DFT results

BEEF-vdW run on ZrNi₂Si(101̄0) surface (P6₃/mmc), 3.4 Å thick finished: mean density of states in a window of roughly ±0.2 eV centred on EF = 0.787 states/eV per atom
r2SCAN+D3(BJ) run on Hf2Ti2VSe10 (C2/m), sheet, 1 layer finished: mean density of states in a window of roughly ±0.2 eV centred on EF = 0.253 states/eV per atom, spin polarization P close to the Fermi level = 62.54 %, maximum local spin moment = 1.448 Bohr magnetons
HISS run on Au3Ag2In (Pmmn), (100) surface, 4.8 Å film (remark: doubtful) finished: mean density of states in a window of roughly ±0.2 eV centred on EF = 0.329 states/eV per atom
DFT (PBEsol) run on Ba3In4Ge2 (C2/m), (010) surface, 9.5 Å film finished: mean density of states in a window of roughly ±0.2 eV centred on EF = 0.598 states/eV per atom
DFT-LDA run on Sc2BiTe (R-3m), (11-20) surface, 4.2 Å film finished: mean density of states in a window of roughly ±0.2 eV centred on EF = 0.861 states/eV per atom
DFT (PBEsol) run on La₂ScTiO₆(010) surface (P2₁/c), 8.5 Å thick finished: mean density of states in a window of roughly ±0.2 eV centred on EF = 0.194 states/eV per atom, spin polarization P close to the Fermi level = 72.11 %, maximum local spin moment = 0.523 Bohr magnetons
rVV10 run on YAu₂Al₂ (I4/mmm) finished: mean density of states in a window of roughly ±0.2 eV centred on EF = 0.488 states/eV per atom
rMS-RPBEl run on YGa₄(100) surface (Imma), 8.8 Å thick (remark: doubtful) finished: mean density of states in a window of roughly ±0.2 eV centred on EF = 0.397 states/eV per atom